First-principles data

DFT-HSE06 predicts that CsKHgBr4 (space group P21/m) has a computed energy band gap of 3.47 eV. DFT-HSE06 predicts that Sr3NiInO6 (space group C2/c) has a computed energy band gap of 2.29 eV. DFT-HSE06 gives K2(NO2)(NO3) (space group P1) a computed energy band gap of 4.30 eV. DFT-HSE06 gives trivanadium heptoxide (V3O7) (space group C2/c) a computed energy band gap of 2.20 eV. DFT-HSE06 predicts that Na3MnCl6 (space group P21/c) has a computed energy band gap of 1.88 eV. DFT-HSE06 predicts that La2Pd3SnGe4 (space group P-4m2) has a computed energy band gap of 0.00 eV. DFT-HSE06 gives TlYSnBr6 (space group P-31c) a computed energy band gap of 3.82 eV. DFT-HSE06 predicts that AuGeAs2 (space group I-42d) has a computed energy band gap of 0.00 eV.